Computed values

rhombohedral BaNiMo₂O₈ (R3̄) was studied in r2SCAN+U, where its quadrupole coupling size (Ni) equals 1.02 MHz, its highest NQR line (Ni) equals 0.510 MHz, its field gradient Vzz (Mo) equals 11.3 ×10²¹ V/m², its field gradient's asymmetry (Mo) equals 0.00, its quadrupole coupling size (Mo) equals 6.02 MHz and its highest NQR line (Mo) equals 1.81 MHz.